compound  symmetry  case  functional  result
MgRh2Al  Fm-3m  neutral C in an interstitial position, calculated in a cell of 32 atoms  HSE06  density of states N(E) averaged over approximately EF ± 0.4 eV 0.206 states/eV per atom
Co2Al3  I4/mmm  -  rMS-RPBEl  density of states N(E) averaged over approximately EF ± 0.4 eV 0.271 states/eV per atom; spin polarization P close to the Fermi level 52.86 %; maximum site-projected spin moment 0.696 Bohr magnetons
Au6InSb  Pmm2  -  r2SCAN  density of states N(E) averaged over approximately EF ± 0.4 eV 0.269 states/eV per atom
hexagonal tantalum heminitride  P-31m  -  optB88-vdW  density of states N(E) averaged over approximately EF ± 0.4 eV 0.380 states/eV per atom
BaSrLa2Ni2O8  Amm2  -  r2SCAN-L  density of states N(E) averaged over approximately EF ± 0.4 eV 0.171 states/eV per atom
Fe12GaSn  P2/m  -  r2SCAN  density of states N(E) averaged over approximately EF ± 0.4 eV 0.564 states/eV per atom; spin polarization P close to the Fermi level -40.31 %; maximum site-projected spin moment 2.755 Bohr magnetons; energy of mixing ΔE_mix (reference states: Fe6Ga and Fe6Sn, both in space group R-3m) 3.210 meV per atom
Ca2Ru2O7  Imma  substitutional Co impurity at the Ru site (site 1 of 2), 1 of 8 replaced  r2SCAN  density of states N(E) averaged over approximately EF ± 0.4 eV 0.263 states/eV per atom; spin polarization P close to the Fermi level 34.91 %; maximum site-projected spin moment 1.711 Bohr magnetons
Pt2AuZn7  P3m1  -  r2SCAN  density of states N(E) averaged over approximately EF ± 0.4 eV 0.288 states/eV per atom
W2Mo3AlN6  P3m1  neutral W-site vacancy (site 2 of 2), calculated in a cell of 48 atoms  r2SCAN+SOC  density of states N(E) averaged over approximately EF ± 0.4 eV 0.496 states/eV per atom
Pt4SeS3  Pm-3m  -  r2SCAN  density of states N(E) averaged over approximately EF ± 0.4 eV 0.457 states/eV per atom; Voigt–Reuss–Hill shear modulus 39.91 GPa; VRH Young's modulus 110.6 GPa; ν_VRH 0.385; isotropic aggregate VP 4.206 km/s; transverse acoustic velocity vT in polycrystalline form 1.817 km/s
TiMn4Sn  F-43m  -  PBEsol  density of states N(E) averaged over approximately EF ± 0.4 eV 1.205 states/eV per atom; spin polarization P close to the Fermi level 30.93 %; maximum site-projected spin moment 0.763 Bohr magnetons
La5GaAl2  I4/mcm  neutral La-site vacancy (6-fold site), calculated in a cell of 32 atoms  vdW-DF2  density of states N(E) averaged over approximately EF ± 0.4 eV 1.102 states/eV per atom
Pt6Ga8Si  R-3  -  HSEsol  density of states N(E) averaged over approximately EF ± 0.4 eV 0.182 states/eV per atom
IrGe4  P3121  Ag substituting for Ge (site 1 of 3), 1 in 24  HSE06  density of states N(E) averaged over approximately EF ± 0.4 eV 0.201 states/eV per atom
Ga2Al4N5P  P3m1  neutral native N interstitial, calculated in a cell of 36 atoms  PBEsol  density of states N(E) averaged over approximately EF ± 0.4 eV 0.082 states/eV per atom
Nb2W5C7  P-6m2  B substituting for C (site 2 of 4), 14.3% B  LDA  density of states N(E) averaged over approximately EF ± 0.4 eV 0.422 states/eV per atom
TiP-type zirconium monophosphide  -  -  r2SCAN  density of states N(E) averaged over approximately EF ± 0.4 eV 0.301 states/eV per atom
Ti3Si2  P4/mbm  -  vdW-DF-cx  density of states N(E) averaged over approximately EF ± 0.4 eV 0.810 states/eV per atom
Fe3PtPd3Ni5  Pm  neutral antisite Fe on the Pd sublattice (next to 4 Fe, 3 Ni, 3 Pd and 2 Pt), calculated in a cell of 24 atoms  PBEsol  density of states N(E) averaged over approximately EF ± 0.4 eV 0.880 states/eV per atom; spin polarization P close to the Fermi level -56.62 %; total spin moment per cell 29.57 Bohr magnetons; maximum site-projected spin moment 3.030 Bohr magnetons
Ta2Si  I4/mcm  Mg substituting for Si, 25% Mg  PBEsol  density of states N(E) averaged over approximately EF ± 0.4 eV 0.626 states/eV per atom
MnAu5In  P4/mmm  -  PBEsol  density of states N(E) averaged over approximately EF ± 0.4 eV 0.429 states/eV per atom; spin polarization P close to the Fermi level -25.55 %; maximum site-projected spin moment 3.997 Bohr magnetons; μ_orb of the most magnetic element -0.033 Bohr magnetons
TaW2MoP4  P-6m2  substitutional S impurity at the P site (next to 3 Ta and 3 W), 1 of 16 replaced  r2SCAN+SOC  density of states N(E) averaged over approximately EF ± 0.4 eV 0.397 states/eV per atom
9R-BaRuO3  R-3m  Y substituting for Ru (site 1 of 2), 1 in 6  r2SCAN  density of states N(E) averaged over approximately EF ± 0.4 eV 0.599 states/eV per atom
NiCuIn3  P3m1  -  optPBE-vdW  density of states N(E) averaged over approximately EF ± 0.4 eV 0.280 states/eV per atom